Computed values

W2MoCrN4 (P-6m2) | GGA-PBEsol | density of electronic states g(E) within roughly 0.2 eV on either side of the Fermi level: 0.495 states/eV per atom | Hill shear modulus: 225.8 GPa | Young's modulus (Voigt–Reuss–Hill average): 568.2 GPa | elastic stiffness c11: 660.7 GPa | elastic stiffness c12: 240.8 GPa | elastic stiffness c13: 223.9 GPa
Fe6CoPtNi4 (Cm, monoclinic), neutral antisite platinum on the nickel sublattice (site 3 of 4), 36-atom cell, chemical potentials of the pure elements | r2SCAN+rVV10 (remark: doubtful: it includes the strain energy of another functional's geometry) | formation enthalpy: -0.58 eV
Mg7Sb (P-6m2, hexagonal), neutral antisite magnesium on the antimony sublattice, 48-atom supercell, Mg-rich conditions | r²SCAN (remark: doubtful) | formation enthalpy: 0.16 eV
ScIn5CN5 (P1), close pair | PBEsol0 (remark: doubtful: it includes the strain energy of another functional's geometry) | pair interaction energy (negative = attractive): -0.366 eV
MgCd3S2Se2 (R3m), (11-20) surface, 6.3 Å film | r2SCAN+D3(BJ)-ATM (remark: doubtful: it includes the strain energy of another functional's geometry) | surface formation energy: 0.55 J/m²
Sc2Cu3Ga (R-3m), Li substituting for Ga, 1 in 4 | HSE | substitution energy E_sub: 1.53 eV
Hf2Fe3Sn (P63/mmc, hexagonal), (10-10) surface plane, 8.8 Å slab | r2SCAN+SOC (remark: doubtful: it includes the strain energy of another functional's geometry) | surface formation energy: 2.43 J/m²
ZnSeF (C2, monoclinic), (100) surface plane, 13.6 Å slab | HSE | theoretical energy band gap: 2.34 eV
TiCoSi (P-62m, hexagonal), niobium substituting for titanium, on 1 of 9 sublattice sites | HSE (remark: doubtful: the average over energy may be far from the value at the Fermi level itself, and can even change the other way) | density of electronic states g(E) within roughly 0.4 eV on either side of the Fermi level: 0.330 states/eV per atom
Ti4GaC2 (Cmcm, orthorhombic), neutral antisite gallium on the titanium sublattice (14-fold site), 42-atom cell, chemical potentials of the pure elements | LDA (remark: doubtful: it includes the strain energy of another functional's geometry) | formation enthalpy: 1.83 eV
TiBi (P4/nmm, tetragonal) | rev-vdW-DF2 | density of electronic states g(E) within roughly 0.2 eV on either side of the Fermi level: 0.831 states/eV per atom | average Fermi velocity: 3.921 10⁵ m/s
RhCoP (P4/nmm, tetragonal), neutral vacant cobalt site, 24-atom supercell | HSE03 | density of electronic states g(E) within roughly 0.4 eV on either side of the Fermi level: 0.571 states/eV per atom
α-SnS (Pnma), Co substituting for Sn, 1 in 16 | r²SCAN | total spin moment ms of the cell: 3 Bohr magnetons | max. atomic spin moment ms: 2.355 Bohr magnetons
Cu3In2 (P-3m1, trigonal), (0001) surface plane, 16.1 Å slab | r²SCAN | theoretical energy band gap: 0.00 eV
Rh2AsSb (P21/c) | rev-vdW-DF2 | density of electronic states g(E) within roughly 0.4 eV on either side of the Fermi level: 0.543 states/eV per atom
Fe4CoPd2Ni (I4/mmm) | GGA-PBEsol | V/N: 12.1 Å³/atom
Ge5Si4C (R3m, rhombohedral), (11-20) surface plane, 3.8 Å slab | HISS | theoretical minimum direct band gap: 0.454 eV
AgAu3Sb (C2/c, monoclinic) | GGA-PBEsol | density ρ: 14.84 g/cm3 | nearest-neighbor distance averaged over all atoms: 2.911 Å | average bond length from Sb to its 12 closest atoms: 2.972 Å
Pd5Ag3 (Fmmm, orthorhombic), (110) surface plane, 9.1 Å slab | r²SCAN | nearest-neighbor distance averaged over all atoms: 2.747 Å | vertical distance between the film's topmost and bottommost nuclei: 7.031 Å | minimum interatomic distance: 2.709 Å
ordered Mg0.5Cd0.5S0.75Te0.25 (Cmmm, orthorhombic), neutral vacant tellurium site, 32-atom cell, chemical potentials of the pure elements | PET-MAD-S 1.6 (machine-learned potential) | formation enthalpy: 1.65 eV
HfPt2S3Se3 (P3m1), Te substituting for Se (site 2 of 3), 1 in 12 | HSE06+D3(BJ) | theoretical widest gap in the density of states around EF: 0.551 eV | theoretical E_LUMO − E_HOMO: 0.551 eV
Fr2TeS2 (Cmc21, orthorhombic) | HSE | theoretical minimum direct band gap: 2.192 eV
In2Ga5As6Sb (Cm, monoclinic), neutral hydrogen at an interstitial site, 42-atom supercell | r²SCAN (remark: doubtful) | total spin moment ms of the cell: 0.498 Bohr magnetons | max. atomic spin moment ms: 0.085 Bohr magnetons
Ca2BiAsO6 (Cmc21), Sb substituting for Bi, 1 in 4 | LDA (remark: doubtful: it includes the strain energy of another functional's geometry) | substitution energy E_sub: -0.21 eV
bcc molybdenum, substitutional strontium, 6.25% Sr doping | r²SCAN | lattice parameter a: 3.187 Å | average distance from the dopant site to its 8 nearest neighbors: 2.827 Å | per-atom volume change ΔV/V0: 3.387 %
C49 titanium disilicide, antimony substituting for silicon (12-fold site), on 1 of 36 sublattice sites | r²SCAN | density of electronic states g(E) within roughly 0.4 eV on either side of the Fermi level: 0.288 states/eV per atom
Hf2CoNiGe4 (Pm, monoclinic) | r²SCAN | density of electronic states g(E) within roughly 0.4 eV on either side of the Fermi level: 0.408 states/eV per atom
Sn2GeSi3N8 (Cm), S substituting for N (site 1 of 6), 1 in 16 | PBEsol+D3(BJ) (remark: doubtful: it includes the strain energy of another functional's geometry) | substitution energy E_sub: 2.26 eV
LuBiO4 (P2/c, monoclinic), (010) surface plane, 10.8 Å slab | GGA-PBEsol (remark: doubtful: the cells may differ in a second way, such as a distortion that only some of them made, so their differences needn't come from the stated change) | surface formation energy: 1.26 J/m²
ZrCu3 (P63/mmc), (10-10) surface, 9.7 Å film | GAM | density of electronic states g(E) within roughly 0.2 eV on either side of the Fermi level: 0.605 states/eV per atom
YCuZn (P-62m), (10-10) surface, 12.2 Å film | vdW-DF2 (remark: doubtful: it includes the strain energy of another functional's geometry) | surface formation energy: 1.15 J/m²
Cu2P, (111) film, about 12 Å thick, with Ir for the outermost Cu | HISS+SOC | density of electronic states g(E) within roughly 0.2 eV on either side of the Fermi level: 0.343 states/eV per atom